DFT results

With HISS, we obtain for aluminum-site indium (InAl) (site 3 of 5) in TiAl3 in #139 (8.33% In) a density of states within about 0.4 eV of the Fermi level of 0.273 states/eV per atom.

With r²SCAN+SOC, we obtain for lanthanum-site strontium (SrLa) in LaRh3Ga2 in #191 (1 in 6) a density of states within about 0.4 eV of the Fermi level of 0.484 states/eV per atom.